First-principles data

Formula; Case; Method; Remark; Result
the reaction Ru(EtCp)(dmpd)* → Ru(CH3C(CH)CHC(CH2)CH3)(EtCp)* + H* on Ru(0001) precovered with 3.8 NH per nm²; 1.59 nm² cell, dmpd: 2,4-dimethylpentadienyl; optB88-vdW//rev-vdW-DF2; "the same calculation in rev-vdW-DF2 missed its lab check on clean surfaces' barriers; any barrier to entering the layer is left out"; transition-state energy relative to the gas-phase reactant -0.13 eV
aqueous conversion of [VO2(C3H4O4)(H2O)3]⁺ (distorted octahedral, singlet, ligand bound by 1 carboxyl O, protonated at carboxyl O ×2) to [VO(C3H4O4)(OH)2(H2O)]⁺ (octahedral, singlet, ligand bound by 2 carboxyl O, protonated at carboxyl O ×2); "balanced by liquid water; ligand, in any protonation state: malonate"; ωB97M-V/SMD//B3LYP-D4 with no outer waters; not checked against measurements; standard ΔG at 25 °C -0.5 kJ/mol